DFT results

[rev-vdW-DF2] OH-terminated α-cristobalite SiO2(101) with 4.9 single Si-OH groups per nm², band of the O-H stretch of OH bonded to Si (the lower in wavenumber of 2 such; one mode per cell) at the reacting site after the step O-Hf(C5H5)(NMe2)2* → O-HfH(C5H5)(NMe2)* + MeN=CH2 (earlier: HfCp(NMe2)3 binds at O-H and loses NMe2 as HNMe2), cell area 1.6 nm² (remark: the product may have lower forms): mean length of the stretching bonds = 0.986 Å
[r2SCAN+rVV10] bare Si(001) slab with the (2×1) reconstruction, band of the Si-N stretch of NH2 bonded to Si (mixed with the motion of the slab's own bonds; one mode per cell) at the reacting site after the step NH3(g) → NH2* + H* (at the two atoms of one dimer (bare Si and bare Si)), cell area 2.4 nm² (remark: the product may have lower forms): mean length of the stretching bonds = 1.719 Å, Cartesian force constant between the bond's two atoms (along the bond) = 22.6 eV/Å²
[PBEsol] hydroxylated α-Al2O3(0001), with 15.3 bridging OH per nm², band of the O-H stretch of hydrogen-bonded OH bonded to two Al (the 2nd highest in wavenumber of 3 such; one mode per cell) at the reacting site after the step O-H* + SiMe3Cl → O-SiMe3* + HCl, 1.4 nm² cell (remark: the product may have lower forms): mean length of the stretching bonds = 0.977 Å
[r2SCAN+rVV10] hydroxylated monoclinic HfO2(-111), with 2.3 terminal OH and 2.3 bridging OH per nm², band of the Hf-O stretch of O bonded to C and Hf (mixed with the antisymmetric Hf-O stretch of O bonded to C and two Hf; one mode per cell) at the reacting site after the step O-H* + Hf(OMe)4 → O-Hf(OMe)3* + MeOH, 1.3 nm² cell (remark: the product may have lower forms): mean length of the stretching bonds = 1.936 Å, Cartesian force constant between the bond's two atoms (along the bond) = 21.4 eV/Å², share of the named motion in the band = 35 %
[r2SCAN+rVV10] β-Si3N4(0001) with surface densities of 6.0 nm⁻² for NH2 and 6.0 nm⁻² for NH, band of the free N-H stretch of weakly hydrogen-bonded NH2 bonded to Hf and Si (one mode per cell) at the reacting site before the step N-HfCl3* + NH3 → N-HfCl2(NH2)* + HCl (earlier: HfCl4 binds at N-H and loses Cl as HCl), cell area 1.5 nm²: mean length of the stretching bonds = 1.017 Å, Cartesian force constant between the bond's two atoms (along the bond) = 39.4 eV/Å²
[rev-vdW-DF2] clean Si0.5Ge0.5(001)-2×1, band of the symmetric Si-Cl stretch of Cl bonded to Si (mixed with the Si-Si stretch of SiH bonded to two Cl and Si; one mode per cell) at the reacting site after the step SiH2Cl2(g) → SiHCl2* + H* (at the two atoms of one dimer (bare Si and bare Si)), cell area 2.5 nm² (remark: the product may have lower forms): mean length of the stretching bonds = 2.077 Å
[rev-vdW-DF2] otherwise H-terminated Ge(110), band of the antisymmetric Si-H stretch of SiH3 bonded to Ge (one mode per cell) at the reacting site before the step SiH3* → SiH* + H2(g) (at two bonded surface atoms (Ge-SiH3 and Ge-H)), cell area 1.4 nm²: mean length of the stretching bonds = 1.497 Å